DFT results

## Ba3SbP [#14]
r2SCAN and r2SCAN+rVV10 results
highest polar longitudinal frequency: 244 cm-1

## FeTi4(PO4)6 [P-1]
r2SCAN+U and HSE06 results
highest polar longitudinal frequency: 1291 cm-1

## SrZnV2O7 [#14]
r²SCAN results
highest polar longitudinal frequency: 989 cm-1

## Fe2P-type barium diiodide
r2SCAN and r2SCAN+rVV10 results
highest polar longitudinal frequency: 130 cm-1

## Ba2ZnIrO6 [#225]
r2SCAN and HSE06 results
highest polar longitudinal frequency: 690 cm-1

## Ba6Y2W3O18 [#166]
r²SCAN results
highest polar longitudinal frequency: 848 cm-1

## InAlN2 [Pmc21]
r²SCAN results
highest polar longitudinal frequency: 804 cm-1

## cryolite-type sodium hexafluorogallate
r²SCAN results
highest polar longitudinal frequency: 565 cm-1

## SrSn(PO4)2 [#15]
r²SCAN results
highest polar longitudinal frequency: 1213 cm-1

## Pt2SnSe6 [#12]
r2SCAN and r2SCAN+rVV10 results
highest polar longitudinal frequency: 238 cm-1

## Sr2CrN3 [#2]
r²SCAN results
highest polar longitudinal frequency: 900 cm-1

## LiTbO2 [#62]
r²SCAN results
highest polar longitudinal frequency: 704 cm-1

## K2Ni(CO3)2·4H2O [#14]
r2SCAN+U+rVV10 and HSE06 results
highest polar longitudinal frequency: 3446 cm-1

## FeTh2S5 [#15]
r2SCAN and HSE06 results
highest polar longitudinal frequency: 353 cm-1

## Sc2SeS2 [#71]
r²SCAN results
highest polar longitudinal frequency: 414 cm-1

## Ge(BF4)2 [#5]
r2SCAN and r2SCAN+rVV10 results
highest polar longitudinal frequency: 1306 cm-1

## PbNi(SeO3)2 [#36]
r2SCAN+U and HSE06 results
highest polar longitudinal frequency: 821 cm-1

## Sc2Hf2O7 [C2/m]
r²SCAN results
highest polar longitudinal frequency: 1001 cm-1

## ZnInPS [#160]
r²SCAN results
highest polar longitudinal frequency: 366 cm-1

## GaWMoO6 [#7]
r2SCAN+U and HSE06 results
highest polar longitudinal frequency: 821 cm-1

## CrSnO4 [#12]
r2SCAN+U and HSE06 results
highest polar longitudinal frequency: 830 cm-1

## In3O3N [#166]
r²SCAN results
highest polar longitudinal frequency: 708 cm-1

## BaCaAs2 [#187]
r2SCAN and r2SCAN+rVV10 results
highest polar longitudinal frequency: 237 cm-1

## thallous nitrite (TlNO2) [#152]
r²SCAN results
highest polar longitudinal frequency: 1322 cm-1